TiCdTeO$_{6}$(11$\bar{2}$0) slab (#149), t$_{film}$ = 7.7 Å
functional: DFT (PBEsol)
surface energy σ: 1.1 J/m^2

strontium metasilicate (#221), Ir dopant on a Sr site, sublattice concentration 1/8
functional: hybrid DFT (HSE06)
calculated widest band gap in the vicinity of the Fermi level: 2.820 eV
calculated highest occupied to lowest unoccupied eigenvalue gap: 2.820 eV
M$_{tot}$ per cell: 3 Bohr magnetons
maximum local spin moment: 2.432 Bohr magnetons

GaAl7As4Sb4 (R3m), neutral Al-on-As antisite (site 4 of 4), 48-atom cell, from the pure elements
functional: DFT (PBEsol)
defect formation enthalpy ΔH$_{f}$: 3.2 eV

Mo$_{3}$WS$_{6}$Te$_{2}$ (#6)
functional: r2SCAN+rVV10
calculated widest band gap in the vicinity of the Fermi level: 0.887 eV
calculated highest occupied to lowest unoccupied eigenvalue gap: 0.887 eV

Mo4CP (I422)
functional: optB88-vdW
remark: doubtful: it includes the strain energy of another functional's geometry
ΔH$_{mix}$ relative to Mo$_{2}$P (I4/mcm) and Mo$_{2}$C (I4/mcm): 116.2 meV/atom

FeBe$_{12}$ (#139), neutral Fe-on-Be antisite defect (12-fold site), 52-atom supercell
functional: MGGAC
D(E) averaged from about 0.4 eV below to about 0.4 eV above E$_{F}$: 0.202 states/eV per atom
spin polarisation near the Fermi level: -31.12 %
M$_{tot}$ per cell: 8.671 Bohr magnetons
maximum local spin moment: 2.545 Bohr magnetons

Y$_{2}$SSeH$_{2}$(11$\bar{2}$0) slab (#164), t$_{film}$ = 7.5 Å
functional: hybrid DFT (HSE06)
calculated direct band gap: 2.925 eV

YVO4 (I41/amd), Br substituting for O, 1 in 24
functional: DFT (PBEsol)
remark: doubtful
maximum local spin moment: 0.580 Bohr magnetons

In$_{4}$Mg$_{7}$Ca$_{3}$ (#2), Y dopant on a Ca site (18-fold site), sublattice concentration 1/6
functional: r2SCAN+D3(BJ)
D(E) averaged from about 0.4 eV below to about 0.4 eV above E$_{F}$: 0.420 states/eV per atom

β-cristobalite silica (#122), Br dopant on an O site, sublattice concentration 1/16
functional: hybrid DFT (HSE06)
⟨d$_{NN}$⟩ (dopant site, 2-fold coordination): 2.406 Å
ΔV$_{atom}$/V$_{atom}$: 7.279 %

GeBi2S4 (R-3m), sheet, 1 layer
functional: HLE17
ionisation energy: 7.7 eV

HfPtGe (Pnma), (001) surface, 11.5 Å film
functional: r2SCAN+rVV10
work function φ: 4.3 eV